r²SCAN run on α-aluminum trifluoride, Ca_Al defect finished: net atomic charge of Ca from Bader analysis, defect charge state -1 = 1.67 e